First-principles data

## the aqueous cleavage of the Si-N bond of Si(NH2)(OH)2-NH2 (a cluster model of silicon nitride) by HF with H3PO4, 3 further explicit waters, etchant at 1 mol/L, its parts already together, associative path
ωB97M-V/C-PCM//B3LYP-D4 results
remark: this method missed its lab check
relative Gibbs energy of the pre-reactive complex (25 °C, separated reactants as zero): 0.3 kJ/mol
Gibbs energy of activation Δ‡G for TS1 measured from the isolated reactants (formation of the Si-O bond, 25 °C): 5.6 kJ/mol
Gibbs free energy at 25 °C of adduct intermediate Int1 referenced to the infinitely separated reactants: -72.8 kJ/mol
ΔG‡ of TS2 measured from the separated reactants at 25 °C (Si–F formation with 2 H transfers): -18.9 kJ/mol
second-intermediate free energy referenced to the free reactants (adduct, 25 °C): -103.8 kJ/mol
ΔG(TS3, Si–O cleavage) vs. separated reactants at 25 °C: -37.4 kJ/mol

## Si₀.₅Ge₀.₅(100)-(2×1):H, one H per dimer atom, with an added O areal density of 1.6 nm⁻², recoil ejection of SiO2 from the surface, kick along the outward normal to the group SiO2 as a whole with ligands that it shared with its neighbours, which has 1 Si-Si, 1 Si-Ge and 2 O-Si bonds to the surface and whose Si lies 2.70 Å below the highest atom, 1.22 nm² cell at 0 K
r²SCAN results
length of its Si-Si bond to the surface (before the kick): 2.38 Å
Si–Ge bond length to the surface before the recoil: 2.34 Å
pre-kick mean O-Si bond length to the surface: 1.64 Å
average length of the Si-O bonds within the group before the kick: 1.62 Å
net charge of the group from Bader analysis before the impulse: -1.44 e

## 4H-carborundum, carbon vacancy defect adjacent to a scandium atom occupying a silicon lattice site (VC–ScSi), on the hexagonal site of C and the quasi-cubic site of Si, net spin 1 μB at charge 0 and 0 μB at charge -1
DD-r2SCAN results
remark: the spin is unsure; a lower electronic state was found; such values missed their lab check
Eem^vert (e⁻ capture, initial q = 0): 0.85 eV
Franck-Condon photoionization energy for electron release from charge -1: 1.71 eV
vertical emission energy for radiative capture of a hole by the defect in charge state -1: 1.79 eV
vertical absorption energy for exciting a valence band electron to the defect at charge 0: 2.66 eV

## hydroxylated hexagonal La₂O₃(0001) (10.0 OH/nm²), O atom (in AlClHO; bonded to H and Al; accepting an H bond from O) of the adsorbed product of the step O-AlCl2* + H2O → O-AlCl(OH)* + HCl (earlier: AlCl3 monomer binds at O-H and loses Cl as HCl), coverage 0.83 per nm²
r2SCAN ΔSCF on r2SCAN+rVV10 geometries results
remark: its lab check passed, but had no case like this; one of several forms of this termination; the surface is metastable, as it has a lower form; the substrate's O line converged slowly; the product may have lower forms; a little less sure, as it converged slowly
ΔBE(O 1s) vs. the substrate peak: 3.54 eV
final-state (screening) contribution to the O 1s binding energy shift from the substrate line: 2.36 eV

## a-Al₂O₃ on a-In₃GaZn₂O₈, O atom (bonded to 3 Al at 1.78 to 1.94 Å; 2.2 Å from the defect's centre; 5.3 Å into the amorphous Al2O3 from the other interface) at an O vacancy (charge +2; 5.2 Å into the amorphous Al2O3 from the interface) in a stack
PBEsol ΔSCF on HSE06 geometries results
remark: atoms' shifts narrowly missed their lab check; one small model of the interface; includes a wider rearrangement of the stack
O 1s BE shift vs. the same atom without the defect: 1.01 eV
O 1s binding-energy shift excluding final-state screening, vs. the same atom with no defect: 1.09 eV
ΔEB^final(O 1s), screening term only, vs. the same atom without the defect: -0.08 eV

## a Si dangling bond (backed by three C) with added SH near the interface of SiO2 on the polar faces of 4H-SiC (model 3), 0.7 Å into the 4H-SiC from interface 1, the Si face, (0001), of 4H-SiC against SiO2
HSE results
remark: one site in one model; the site was built around H, so may be tight; a lower structure may be missing; its depth differs with its charge; not checked against measurements
passivation reaction energy (negative if exothermic) exchanging atoms with orthorhombic S8 and H2 molecules (Fermi level at mid-gap of 4H-SiC): -1.98 eV
reaction energy of passivation by H₂S with 1/2 H₂ released (negative if exothermic), EF at mid-gap of 4H-SiC: -1.56 eV

## SiHMe3 adsorbed on fluorinated rutile TiO2(110), with 5.2 terminal F and 5.2 bridging F per nm², coverage 0.87 per nm², intact
r2SCAN+rVV10 results
remark: the surface is metastable, as it has a lower form; at best metastable, as a reacted form is lower in r2SCAN+rVV10
substrate deformation energy E_def,sub: 0.00 eV
E(adsorbate in adsorbed geometry) − E(relaxed free adsorbate): 0.00 eV
adsorbate-surface interaction energy E_int at the adsorbed geometry: -0.34 eV
dispersion component of the adsorption energy from the nonlocal correlation functional: -0.26 eV

## baddeleyite (zirconium oxide), chlorine atom occupying an oxygen lattice site (ClO), on the O site with 3 Zr neighbours at a mean 2.09 Å, net spin 0 μB at charge +1 and 1 μB at charge 0
HISS results
remark: the host also self-traps holes; such values missed their lab check
vertical emission energy for radiative capture of a hole by the defect in charge state 0: 4.61 eV

## reaction Al(CH3CH(CH2)CH3)3* → Al(CH3CH(CH2)CH3)2* + CH3CH(CH2)CH3* on Al/Ni-terminated NiAl(110) precovered with 1.8 acac per nm², 1.64 nm² cell, acac: acetylacetonate
r2SCAN+rVV10//rev-vdW-DF2 results
remark: the same calculation in rev-vdW-DF2 missed its lab check on clean surfaces' barriers
forward barrier Ea,fwd, referenced to the adsorbed reactant: 0.25 eV
transition-state level on the energy profile, with the gas-phase reactant as zero: -1.11 eV
difference in gas-referenced transition-state energy between the covered and clean surfaces (covered − clean): 0.22 eV

## the reaction SiHF2* → SiF2* + H* on Mo/Si-terminated tetragonal MoSi2(110)
RPBE//rev-vdW-DF2 results
remark: the saddle has no imaginary mode on a rigid slab; the saddle is mainly another motion than the bond's breaking
forward barrier Ea,fwd, referenced to the adsorbed reactant: 0.23 eV

## Gd-substituted polar orthorhombic Hf₀.₅Zr₀.₅O₂ with Gd on 6.25% of cation sites and 1.56% of the O sites vacant to compensate it, (001) film at +2% biaxial strain, one quasi-random Hf15Zr15Gd2O63 cell, lowest unconstrained path found for polarization reversal in 32 formula units
HSE06 on r2SCAN+rVV10 geometries results
remark: 4f levels left out
calculated bandgap energy (at the transition state): 4.95 eV

## 8-formula-unit perovskite CaTiO₃ cell containing 1 La and 1 Na in place of Ca atoms, lowest arrangement found, stress-free, space group Pm, pseudocubic axes a ≤ b ≤ c
r2SCAN+rVV10 results
remark: not checked against measurements
lattice parameter a: 3.818 Å
length of lattice vector b: 3.821 Å
lattice constant c: 3.831 Å
V/Z: 55.88 Å³